DFT results

When FeAlIrO6 (space group P-31c) is calculated with r²SCAN+U, the principal EFG component Vzz at the O site is 7.30 ×10²¹ V/m², the quadrupole asymmetry parameter for oxygen is 0.50, the magnitude of CQ(O) is 4.52 MHz and the highest zero-field quadrupole resonance frequency of the O nuclei is 1.30 MHz.
When Rb3CuO2 (space group P21/c) is calculated with r²SCAN, the NN Cu–O separation is 1.79 Å and the NN Rb–O separation is 2.77 Å.
When Hf2Pt3Ag (space group P4mm) is calculated with r²SCAN, the unscreened Drude plasma energy is 4.67 eV, the minimum unscreened plasma energy over polarizations is 4.01 eV, the lowest bulk plasmon energy is 11.69 eV, the percentage of solar radiation absorbed by an opaque slab is 53 %, the daylight transmittance of a 10 nm film is 37 % and the width of the hyperbolic frequency range is 0.00 eV.
We ran r²SCAN on Rh5Ga2Ge (space group Pbam) and found that its E_f is -0.57 eV atom⁻¹.
When antiperovskite Ti3InC (space group Pm-3m) is calculated with r²SCAN, the interband imaginary permittivity ε″ at 0.5 eV is 25, the interband imaginary permittivity ε″ at 0.75 eV is 26, the interband imaginary permittivity ε″ at 1 eV is 20, the interband imaginary permittivity ε″ at 1.25 eV is 18, the interband imaginary permittivity ε″ at 1.5 eV is 15 and the interband imaginary permittivity ε″ at 2 eV is 17.
We ran r²SCAN on BaIn3Sn (space group Cmcm) and found that its reflectance at 450 nm is 64 %, its reflectance at 550 nm is 63 %, its reflectance at 633 nm is 59 % and its reflectance at 650 nm is 59 %.
We ran r²SCAN on Cs2SrP2O6 (space group R-3m) and found that its hull distance is 0.0 meV atom⁻¹, its cohesive energy (E_coh) is 5.08 eV atom⁻¹ and its density is 4.37 g/cm³.
We ran r²SCAN+rVV10 on C8H16N2O3 (space group P-1) and found that its avg. Bader charge (C) is 0.47 e, its avg. Bader charge (H) is 0.17 e, its avg. Bader charge (O) is -1.26 e and its avg. Bader charge (N) is -1.32 e.